{"formula": "NbReSi4", "sg": "C2/m", "xc": "GGA-PBE", "minimum interatomic distance [Å]": 2.634}
{"formula": "Fe5Ni2", "sg": "C2/m", "xc": "GGA-PBEsol", "minimum interatomic distance [Å]": 2.412}